DFT results

HSE06 ΔSCF on r2SCAN geometries gives an In atom (neighbours O at 2.12, 2.12, 2.13 and 2.18 Å; H at 1.80 Å; nearest metal Ga at 3.12 Å; 1.8 Å from the defect) at interstitial H (charge -1; as H on metal; nearest metals In at 1.8 Å, In at 2.0 Å, Ga at 2.8 Å, In at 3.0 Å and Ga at 3.1 Å) in amorphous In-Ga oxide (In:Ga = 3:1) (remark: not checked against measurements; a learned potential made the glass; usually not the lowest form at this charge; without the cell's charged background, about 0.2 eV higher per unit of positive charge) an EB(In 3d) − ⟨EB(In 3d, defect-free film)⟩ of -0.19 eV. r2SCAN+rVV10 predicts that an isolated slab with 6 metal-atom layers built from bulk P21/c Hf0.5Zr0.5O2 in the (001) orientation (alternating Hf and Zr planes, 2 O replaced by NH per 27 Å² cell on each surface) (remark: not checked against measurements; sensitive to the arrangement of H; the k-mesh can miss a band edge) has an EA (bulk band edge, higher-vacuum-level surface) of 1.90 eV and a χ (bulk CBM, lower-E_vac side) of 1.49 eV. ωB97M-V//r2SCAN+rVV10 gives the etch reaction HfF4(s) + 4 HCl(g) → HfCl4(g) + 4 HF(g) of bulk HfF4 (C2/c) (remark: only r2SCAN+rVV10 has a lab check's verdict) an overall reaction energy, normalised to the number of atoms removed of 3.53 eV. r²SCAN gives Si-site Co (CoSi) in 4H-SiC (Si(h) site, total magnetization 0 μ_B (q = +1) and 1 μ_B (q = 0)) (remark: from an extrapolated curve; such barriers missed their lab check, and real ones can be far lower) a height of the crossing point above the initial-state minimum in the configuration coordinate diagram, electron capture at q = +1 of 1.69 eV. HSE06 on r2SCAN geometries gives an O atom (bonded to 1 In, 1 Ga and 1 Zn; 2.76 Å from the defect) at an O vacancy holding one H (charge +1; as H on metal; the missing O was bonded to 1 In, 1 Ga and 1 Zn; nearest metals Ga at 1.6 Å, Zn at 2.1 Å, In at 2.5 Å, Zn at 3.0 Å and In at 3.6 Å) in reduced-density amorphous InGaZnO4 (ρ = 5.24 g cm⁻³) (remark: such values missed their lab check; a learned potential made the glass) a ¹⁷O C_Q of 5.44 MHz. ωB97M-V//ωB97X-D3(BJ) predicts that gaseous NbF4Cl (name: chlorotetrafluoroniobium) (remark: not checked against measurements) has a vertical ionization energy of 13.01 eV, an adiabatic ionisation potential (AIP) of 11.22 eV, a VEA of 1.72 eV, an adiabatic electron affinity (AEA) of 2.47 eV and an anion vertical electron detachment energy (VEDE) of 3.09 eV. transition-state theory with Eckart tunneling on ωB97M-V//ωB97X-D3(BJ) gives the bimolecular gas-phase insertion step SiCl2 + GeH4 → GeH3SiHCl2 (remark: this method missed its lab check on rates; may be far slower at low pressure) a log10 of the per-collision reaction probability at 100 °C in the high-pressure limit of -16.7, a log10 of the per-collision reaction probability at 200 °C in the high-pressure limit of -14.0, a log10 of the per-collision reaction probability at 300 °C in the high-pressure limit of -12.1 and a log10 of the per-collision reaction probability at 400 °C in the high-pressure limit of -10.8. ωB97M-V/C-PCM//B3LYP-D4 gives the aqueous reaction Zn(OH)(H2O)2-OZn(OH)(H2O)2 + NH3 (Zn-O scission, cluster model of In, Ga, Zn or Sn oxide, e.g. IGZO, ITO) (3 added explicit waters, c(etchant) = 1 mol/L, via initial addition of the new group to the metal) (remark: this method missed its lab check; includes the metal's uptake of water; the metal may hold too few waters; forms with a further bridge, which can be much lower, were left out) a Gibbs energy change ΔG for forming the prereaction complex from the separated reactants at 25 °C of -15.3 kJ/mol, a Gibbs free energy of the first transition state (Zn-N bond formation) relative to the separated reactants at 25 °C of 5.6 kJ/mol, a relative free energy of the pre-cleavage intermediate carrying a new non-aqua ligand on the metal (25 °C, sum of isolated reactants set to zero) of -48.3 kJ/mol, a Gibbs free energy of TS2 (Zn–O bond cleavage) relative to the separated reactants at 25 °C of -6.1 kJ/mol and a free energy of the product complex with respect to the isolated reactants at 25 °C of -26.6 kJ/mol.